compound  symmetry  case  method  remark  result
Sc3Ir2In3  P-62m  (10-10) surface, 19.2 Å film  HISS  doubtful: it includes the strain energy of another functional's geometry  E_surf 1.7 J m⁻²
MnNiN2  I-42d, no. 122  Mg_Ni, 1/8 substitution  DFT (PBEsol)  -  substitutional energy -1.2 eV
CaInAs(100) surface  P4/nmm, no. 129  12.5 Å thin film  r²SCAN+SOC  doubtful: it includes the strain energy of another functional's geometry  E_surf 0.8 J m⁻²
Fe4Ni5  Immm  (010) surface, 13.2 Å film  r2SCAN meta-GGA  doubtful: a label or description may not fit the structure that was computed  magnetization M 1.7 μB per atom